Calculated properties

K2H2S (C2/c) by DFT (LDA) (remark: doubtful) => mh* (harmonic average over directions) 2.661 m_0
ZnIn2S2Se2 (No. 5) by TASK => mh* (harmonic average over directions) 0.468 m_0
Ga4AsP2Sb (I-4) by BEEF-vdW => mh* (harmonic average over directions) 0.091 m_0, highest Gamma-point phonon wavenumber of the calculated cell 340.2 cm^-1, mixing enthalpy with respect to I-42m Ga4P3Sb and I-42m Ga4As3Sb -2.313 meV/atom
Li2LuAlO4 (No. 121) by mBJ (remark: doubtful) => mh* (harmonic average over directions) 1.748 m_0
Pb4SnTe5 (No. 12) by DFT-PBEsol (remark: doubtful) => mh* (harmonic average over directions) 0.089 m_0
CsMg2Cd2As3 (P4mm) by DFT (r2SCAN) => mh* (harmonic average over directions) 0.429 m_0
Cd3NCl2I (No. 6) by rVV10 (remark: doubtful) => mh* (harmonic average over directions) 0.340 m_0
CsRbH2Se2 (No. 6) by r²SCAN+SOC => mh* (harmonic average over directions) 0.940 m_0
PbAg2SiSTe3 (No. 8) by DFT-PBEsol => mh* (harmonic average over directions) 0.387 m_0
Ga2Ge2O7 (No. 227) by DFT-PBEsol (remark: doubtful) => mh* (harmonic average over directions) 1.545 m_0
K3TaSeTe3 (No. 160) by TASK => mh* (harmonic average over directions) 0.819 m_0
Nb4Rh4Ga2BiSb (I-4) by DFT-PBEsol => mh* (harmonic average over directions) 0.366 m_0, isotropic shear modulus μ (Hill approximation) 65.92 GPa, E_VRH 175.3 GPa, elastic tensor component C11 248.4 GPa, elastic tensor component C12 134.7 GPa